DFT results

Holes in Sr3MgTa2O9 (P-3m1) was studied in HSE06 with spin–orbit coupling, where its Seebeck coefficient α for a doping density of 1e+18/cm³ at 600 K equals 797 μV K⁻¹, its Seebeck coefficient α for a doping density of 1e+19/cm³ at 600 K equals 598 μV K⁻¹, its Seebeck coefficient α for a doping density of 1e+20/cm³ at 600 K equals 400 μV K⁻¹ and its Seebeck coefficient α for a doping density of 1e+21/cm³ at 600 K equals 206 μV K⁻¹. Holes in BaZnV2O7 (P21/c) was studied in r²SCAN with spin–orbit coupling (remark: The holes are so heavy that they may hop rather than move in bands, which the calculation assumes), where its Seebeck coefficient α for a doping density of 1e+18/cm³ at 600 K equals 752 μV K⁻¹, its Seebeck coefficient α for a doping density of 1e+19/cm³ at 600 K equals 554 μV K⁻¹, its Seebeck coefficient α for a doping density of 1e+20/cm³ at 600 K equals 356 μV K⁻¹ and its Seebeck coefficient α for a doping density of 1e+21/cm³ at 600 K equals 158 μV K⁻¹. Holes in BaSrAs6 (Cm) was studied in HSE06 with spin–orbit coupling, where its Seebeck coefficient α for a doping density of 1e+18/cm³ at 600 K equals 15 μV K⁻¹, its Seebeck coefficient α for a doping density of 1e+19/cm³ at 600 K equals 54 μV K⁻¹ and its Seebeck coefficient α for a doping density of 1e+20/cm³ at 600 K equals 128 μV K⁻¹. Within r²SCAN with spin–orbit coupling, holes in PtRb2H4 (P4_2/mnm) (remark: The holes are so heavy that they may hop rather than move in bands, which the calculation assumes) is found to have a Seebeck coefficient α for a doping density of 1e+18/cm³ at 600 K of 846 μV K⁻¹, a Seebeck coefficient α for a doping density of 1e+19/cm³ at 600 K of 647 μV K⁻¹, a Seebeck coefficient α for a doping density of 1e+20/cm³ at 600 K of 448 μV K⁻¹ and a Seebeck coefficient α for a doping density of 1e+21/cm³ at 600 K of 246 μV K⁻¹. Holes in TaLa3O7 (P-1) was studied in HSE06 with spin–orbit coupling (remark: The holes are so heavy that they may hop rather than move in bands, which the calculation assumes), where its Seebeck coefficient α for a doping density of 1e+18/cm³ at 600 K equals 819 μV K⁻¹, its Seebeck coefficient α for a doping density of 1e+19/cm³ at 600 K equals 621 μV K⁻¹, its Seebeck coefficient α for a doping density of 1e+20/cm³ at 600 K equals 423 μV K⁻¹ and its Seebeck coefficient α for a doping density of 1e+21/cm³ at 600 K equals 225 μV K⁻¹. Within HSE06 with spin–orbit coupling, electrons in MoCa3O6 (C2/m) is found to have a Seebeck coefficient α for a doping density of 1e+18/cm³ at 600 K of -709 μV K⁻¹, a Seebeck coefficient α for a doping density of 1e+19/cm³ at 600 K of -511 μV K⁻¹, a Seebeck coefficient α for a doping density of 1e+20/cm³ at 600 K of -318 μV K⁻¹ and a Seebeck coefficient α for a doping density of 1e+21/cm³ at 600 K of -152 μV K⁻¹. Electrons in In3GeO6 (Cmc21) was studied in r²SCAN with spin–orbit coupling (remark: The undoped crystal's own electrons and holes change the coefficient by 10 μV/K or more up to 10²¹ per cm³ at 300 K, up to 10²¹ at 600 K and up to 10²¹ at 900 K, and the second set's often at heavier doping and lower temperature too. Those values, of which some even have their sign reversed, hang on the overlap, and on giving electrons and holes the same relaxation time. r2SCAN can close a real gap. HSE06 gives these bands no gap), where its Seebeck coefficient α for a doping density of 1e+18/cm³ at 600 K equals -1 μV K⁻¹, its Seebeck coefficient α for a doping density of 1e+19/cm³ at 600 K equals -1 μV K⁻¹, its Seebeck coefficient α for a doping density of 1e+20/cm³ at 600 K equals -1 μV K⁻¹ and its Seebeck coefficient α for a doping density of 1e+21/cm³ at 600 K equals 1 μV K⁻¹. Holes in TbAuSn (P63mc) was studied in HSE, where its Seebeck coefficient α for a doping density of 1e+18/cm³ at 600 K equals -20 μV K⁻¹, its Seebeck coefficient α for a doping density of 1e+19/cm³ at 600 K equals -19 μV K⁻¹, its Seebeck coefficient α for a doping density of 1e+20/cm³ at 600 K equals -12 μV K⁻¹ and its Seebeck coefficient α for a doping density of 1e+21/cm³ at 600 K equals 11 μV K⁻¹. Within HSE06 with spin–orbit coupling, electrons in BaCaBO3F (Cm) is found to have a Seebeck coefficient α for a doping density of 1e+18/cm³ at 600 K of -504 μV K⁻¹, a Seebeck coefficient α for a doping density of 1e+19/cm³ at 600 K of -308 μV K⁻¹ and a Seebeck coefficient α for a doping density of 1e+20/cm³ at 600 K of -133 μV K⁻¹. Within HSE06 with spin–orbit coupling, electrons in PdNi3Zr2HfAs4 (Pm) is found to have a Seebeck coefficient α for a doping density of 1e+18/cm³ at 600 K of 4 μV K⁻¹, a Seebeck coefficient α for a doping density of 1e+19/cm³ at 600 K of 4 μV K⁻¹, a Seebeck coefficient α for a doping density of 1e+20/cm³ at 600 K of 0 μV K⁻¹ and a Seebeck coefficient α for a doping density of 1e+21/cm³ at 600 K of -30 μV K⁻¹. Electrons in Cr2Ag2O7 (P-1) was studied in r²SCAN with spin–orbit coupling (remark: The undoped crystal's own electrons and holes change the coefficient by 10 μV/K or more up to 10¹⁸ per cm³ at 900 K, and the second set's often at heavier doping and lower temperature too. Those values hang on the gap, and on giving electrons and holes the same relaxation time. r2SCAN usually makes a gap too narrow. HSE06 gives these bands a gap of 2.42 eV; The electrons are so heavy that they may hop rather than move in bands, which the calculation assumes), where its Seebeck coefficient α for a doping density of 1e+18/cm³ at 600 K equals -790 μV K⁻¹, its Seebeck coefficient α for a doping density of 1e+19/cm³ at 600 K equals -592 μV K⁻¹, its Seebeck coefficient α for a doping density of 1e+20/cm³ at 600 K equals -393 μV K⁻¹ and its Seebeck coefficient α for a doping density of 1e+21/cm³ at 600 K equals -194 μV K⁻¹. Within HSE06 with spin–orbit coupling, electrons in InLaGeS4 (P2_1) is found to have a Seebeck coefficient α for a doping density of 1e+18/cm³ at 600 K of -642 μV K⁻¹, a Seebeck coefficient α for a doping density of 1e+19/cm³ at 600 K of -444 μV K⁻¹, a Seebeck coefficient α for a doping density of 1e+20/cm³ at 600 K of -250 μV K⁻¹ and a Seebeck coefficient α for a doping density of 1e+21/cm³ at 600 K of -73 μV K⁻¹.